DFT results

crystal & space group & theory & remark & magnetization M [μB/atom] \\
\hline
UPt6Ga & #65 & r2SCAN meta-GGA & the magnetic order is undecided & 0.2 \\
sillimanite (Al2SiO5) & Pnma & r2SCAN meta-GGA & - & 0.0 \\
PrBi8Fe7(BO3)16 & #1 & r2SCAN+U & 4f moments left out; the magnetic order is undecided & 0.1 \\
Mn3Al4 & #71 & r2SCAN meta-GGA & the magnetic order is undecided & 0.0 \\
Ca3SbAs & #62 & r2SCAN+rVV10 & - & 0.0 \\
Mo3Sb & P4/nmm & r2SCAN meta-GGA & - & 0.0 \\
Lu3Hf2TiC4 & #164 & r2SCAN meta-GGA & the magnetic order is undecided & 0.0 \\
Mg15V2O18 & #12 & r2SCAN+U & - & 0.0 \\
Hf2AuC & #129 & r2SCAN meta-GGA & - & 0.0 \\
Y2Pd & I4/mmm & r2SCAN meta-GGA & the magnetic order is undecided & 0.4 \\
TlCu3Te3 & #63 & r2SCAN meta-GGA & - & 0.0 \\
HfGe2 & #38 & r2SCAN meta-GGA & - & 0.0 \\